Simulation summary

Compound; Symmetry; System; Method; Remark; Result
Rh2Al3; P-3m1; (0001) surface, 10.2 Å film; HISS; -; DOS near E_F (about ±0.2 eV) 0.406 states/eV per atom
RuCo6; R-3; (10-11) surface, 8.3 Å film; r2SCAN+rVV10; -; "DOS near E_F (about ±0.2 eV) 0.819 states/eV per atom; spin polarization ratio near the Fermi energy -67.02 %; maximum site-projected spin moment 2.191 μB"
Y3PdZn3Si2; P-62m; (10-10) surface, 11.7 Å film; r2SCAN+SOC; -; DOS near E_F (about ±0.2 eV) 0.461 states/eV per atom
NbIr₂Cu; I4/mmm; -; PBEsol; -; "DOS near E_F (about ±0.2 eV) 0.587 states/eV per atom; ⟨v_F⟩ 5.013 10⁵ m/s"
(112̄0) Ru surface; R3̄m; 4.0 Å thick layer; PBEsol; -; DOS near E_F (about ±0.2 eV) 1.522 states/eV per atom
W2ReS3Se3; Cm; sheet, 1 layer; rVV10; -; DOS near E_F (about ±0.2 eV) 0.576 states/eV per atom
(112̄0) Au₂Sn₃ surface; R3̄c; 10.9 Å thick layer; HSE06; -; DOS near E_F (about ±0.2 eV) 0.399 states/eV per atom
GdPt₂In; -; film with its surfaces parallel to the (101̄0) planes, around 8 angstroms thick, outermost gadolinium swapped out for yttrium; PBEsol; doubtful; DOS near E_F (about ±0.2 eV) 0.516 states/eV per atom
(100) Ir₃Zn surface; I4/mmm; 5.7 Å thick layer; HSE06; -; DOS near E_F (about ±0.2 eV) 0.669 states/eV per atom
PdNi₂Zn₃; -; film with its surfaces parallel to the (110) planes, around 8 angstroms thick, outermost nickel swapped out for manganese; LDA; doubtful; DOS near E_F (about ±0.2 eV) 0.694 states/eV per atom
(110) Ti₄Ag₃ surface; I4/mmm; 10.2 Å thick layer; BEEF-vdW; -; DOS near E_F (about ±0.2 eV) 1.245 states/eV per atom
(101) LaRhSb₂ surface; P4/nmm; 12.0 Å thick layer; HSEsol; -; DOS near E_F (about ±0.2 eV) 0.393 states/eV per atom
(110) Hf₅VRu₄ surface; P4/mmm; 9.1 Å thick layer; HISS; -; "DOS near E_F (about ±0.2 eV) 0.317 states/eV per atom; spin polarization ratio near the Fermi energy 0.62 %; maximum site-projected spin moment 2.800 μB"
(100) B19 TiPd surface; Pmma; 11.3 Å thick layer; HSE12s; -; DOS near E_F (about ±0.2 eV) 0.805 states/eV per atom
(101̄0) La₂Cu₃Al surface; P6₃/mmc; 4.8 Å thick layer; r2SCAN+SOC; -; DOS near E_F (about ±0.2 eV) 0.922 states/eV per atom
(100) Sr₂CuFeO₃S surface; P4/nmm; 3.8 Å thick layer; PBEsol; -; "DOS near E_F (about ±0.2 eV) 0.278 states/eV per atom; spin polarization ratio near the Fermi energy -82.05 %; maximum site-projected spin moment 3.480 μB"
(110) Ti₃MoGa₂ surface; P4/mmm; 9.0 Å thick layer; r2SCAN-L; -; DOS near E_F (about ±0.2 eV) 0.961 states/eV per atom
Sc2RhPd; P4/mmm; (110) surface, 6.8 Å film; HSE06; doubtful; DOS near E_F (about ±0.2 eV) 0.436 states/eV per atom
CsC8; P6/mmm; (10-10) surface, 8.6 Å film; PBEsol; -; DOS near E_F (about ±0.2 eV) 0.599 states/eV per atom
(100) ZrIrCu surface; Cmcm; 4.2 Å thick layer; r2SCAN+SOC; -; DOS near E_F (about ±0.2 eV) 0.625 states/eV per atom
(110) Ti₅WCo₄ surface; P4/mmm; 8.5 Å thick layer; PBEsol; -; DOS near E_F (about ±0.2 eV) 0.968 states/eV per atom
NbW₂AlN₄; P3m1; -; HSE06; -; DOS near E_F (about ±0.2 eV) 0.253 states/eV per atom
(101) AuCuIn₄ surface; P4/mmm; 14.8 Å thick layer; EV93; -; DOS near E_F (about ±0.2 eV) 0.408 states/eV per atom
MnNb2S6; C2/m; -; r2SCAN; not the ground state; "DOS near E_F (about ±0.2 eV) 0.268 states/eV per atom; spin polarization ratio near the Fermi energy -60.96 %; maximum site-projected spin moment 3.236 μB"
(100) CaYIr₂Ga surface; Imm2; 10.1 Å thick layer; LDA; -; DOS near E_F (about ±0.2 eV) 0.475 states/eV per atom
Ca₂Ag; I4/mmm; -; HSE06; -; "DOS near E_F (about ±0.2 eV) 0.730 states/eV per atom; ⟨v_F⟩ 5.398 10⁵ m/s"
HfAg3; P4/nmm; -; SG4; -; DOS near E_F (about ±0.2 eV) 0.364 states/eV per atom
(110) D03 Fe₃Ge surface; -; 6.0 Å thick layer; r2SCAN; -; "DOS near E_F (about ±0.2 eV) 0.660 states/eV per atom; maximum site-projected spin moment 2.907 μB"
FePt₂; -; film with its surfaces parallel to the (101̄0) planes, around 13 angstroms thick, outermost iron swapped out for chromium; PBEsol; -; "DOS near E_F (about ±0.2 eV) 1.097 states/eV per atom; spin polarization ratio near the Fermi energy 10.38 %; maximum site-projected spin moment 3.100 μB"
LaPtGa₂; Cmcm; -; mTASK; -; DOS near E_F (about ±0.2 eV) 0.491 states/eV per atom
(101̄0) BaPdGe₂ surface; R3̄m; 12.4 Å thick layer; LDA; -; DOS near E_F (about ±0.2 eV) 0.328 states/eV per atom
(0001) D019 La₃Al surface; -; 13.4 Å thick layer; PBEsol; doubtful; DOS near E_F (about ±0.2 eV) 1.145 states/eV per atom